Computed values

TiZr<sub>3</sub>N<sub>4</sub> (R-3m)
functional: DFT (r2SCAN)
first moment of the normalized zirconium partial phonon density of states: 194 cm-1
first moment of the normalized titanium partial phonon density of states: 210 cm-1
first moment of the normalized nitrogen partial phonon density of states: 482 cm-1

Y<sub>2</sub>SiCl<sub>2</sub> (P-3m1)
functional: r2SCAN+rVV10
mean phonon frequency: 175 cm-1
θ<sub>D</sub> (from mean phonon frequency): 336 K
largest phonon band gap: 10 cm-1
vibrational zero-point energy: 32.6 meV atom⁻¹
specific heat at constant volume at 298 K: 0.421 J/g·K

Hf<sub>2</sub>K<sub>2</sub>O<sub>5</sub> (Pnna)
functional: DFT (r2SCAN)
first moment of the normalized potassium partial phonon density of states: 136 cm-1
first moment of the normalized hafnium partial phonon density of states: 162 cm-1
first moment of the normalized oxygen partial phonon density of states: 413 cm-1

AgSr<sub>3</sub>SbO<sub>6</sub> (R-3c)
functional: DFT (r2SCAN)
first moment of the normalized silver partial phonon density of states: 90 cm-1
first moment of the normalized strontium partial phonon density of states: 138 cm-1
first moment of the normalized antimony partial phonon density of states: 236 cm-1
first moment of the normalized oxygen partial phonon density of states: 378 cm-1

RuTmSr<sub>2</sub>O<sub>6</sub> (P2<sub>1</sub>/c)
functional: DFT (r2SCAN)
first moment of the normalized strontium partial phonon density of states: 126 cm-1
first moment of the normalized thulium partial phonon density of states: 151 cm-1
first moment of the normalized ruthenium partial phonon density of states: 274 cm-1
first moment of the normalized oxygen partial phonon density of states: 398 cm-1

MnMgSbO<sub>6</sub> (P-31c)
functional: r2SCAN+U
first moment of the normalized magnesium partial phonon density of states: 257 cm-1
first moment of the normalized manganese partial phonon density of states: 299 cm-1
first moment of the normalized antimony partial phonon density of states: 189 cm-1
first moment of the normalized oxygen partial phonon density of states: 447 cm-1

Cu2MnSnTe4 (I-42m)
functional: r2SCAN+rVV10
first moment of the normalized copper partial phonon density of states: 125 cm-1
first moment of the normalized manganese partial phonon density of states: 155 cm-1
first moment of the normalized tin partial phonon density of states: 127 cm-1
first moment of the normalized tellurium partial phonon density of states: 111 cm-1

Mg2Sn2As3P (C2)
functional: r2SCAN+rVV10
first moment of the normalized magnesium partial phonon density of states: 245 cm-1
first moment of the normalized tin partial phonon density of states: 135 cm-1
first moment of the normalized arsenic partial phonon density of states: 161 cm-1
first moment of the normalized phosphorus partial phonon density of states: 270 cm-1

PdCaAsO<sub>6</sub> (P312)
functional: DFT (r2SCAN)
mean phonon frequency: 384 cm-1
θ<sub>D</sub> (from mean phonon frequency): 736 K
largest phonon band gap: 102 cm-1
vibrational zero-point energy: 71.4 meV atom⁻¹
specific heat at constant volume at 298 K: 0.522 J/g·K

V<sub>3</sub>ZnO<sub>7</sub> (P-1)
functional: r2SCAN+U
first moment of the normalized zinc partial phonon density of states: 176 cm-1
first moment of the normalized vanadium partial phonon density of states: 275 cm-1
first moment of the normalized oxygen partial phonon density of states: 458 cm-1

Ca5Ge2P6 (Pbam)
functional: DFT (r2SCAN)
mean phonon frequency: 203 cm-1
θ<sub>D</sub> (from mean phonon frequency): 390 K
largest phonon band gap: 0 cm-1
vibrational zero-point energy: 37.8 meV atom⁻¹
specific heat at constant volume at 298 K: 0.558 J/g·K

K<sub>2</sub>Sb<sub>4</sub>S<sub>7</sub> (C2/c)
functional: r2SCAN+rVV10
first moment of the normalized potassium partial phonon density of states: 110 cm-1
first moment of the normalized antimony partial phonon density of states: 112 cm-1
first moment of the normalized sulfur partial phonon density of states: 213 cm-1

perovskite CsCaH3 (Pm-3m)
functional: DFT (r2SCAN)
first moment of the normalized cesium partial phonon density of states: 61 cm-1
first moment of the normalized calcium partial phonon density of states: 167 cm-1
first moment of the normalized hydrogen partial phonon density of states: 724 cm-1

Cs2SnSe3 (C2/m)
functional: r2SCAN+rVV10
first moment of the normalized cesium partial phonon density of states: 52 cm-1
first moment of the normalized tin partial phonon density of states: 146 cm-1
first moment of the normalized selenium partial phonon density of states: 115 cm-1

LaCN<sub>2</sub>Br (P2<sub>1</sub>/m)
functional: DFT (r2SCAN)
first moment of the normalized lanthanum partial phonon density of states: 115 cm-1
first moment of the normalized carbon partial phonon density of states: 856 cm-1
first moment of the normalized nitrogen partial phonon density of states: 562 cm-1
first moment of the normalized bromine partial phonon density of states: 117 cm-1

FeCuAg<sub>2</sub>F<sub>7</sub> (C2/c)
functional: r2SCAN+U
first moment of the normalized silver partial phonon density of states: 75 cm-1
first moment of the normalized copper partial phonon density of states: 208 cm-1
first moment of the normalized iron partial phonon density of states: 280 cm-1
first moment of the normalized fluorine partial phonon density of states: 268 cm-1